{"formula": "tetragonal CsTl3Cd2Ti2O8", "sg": "P-4", "xc": "MACE-MPA-0 (machine-learned potential)", "remark": "doubtful: the cell and its end members may not have kept one structure", "ΔH_mix relative to Cs2CdTiO4 (I-4) and Tl2CdTiO4 (I-4) [meV/atom]": 9.936}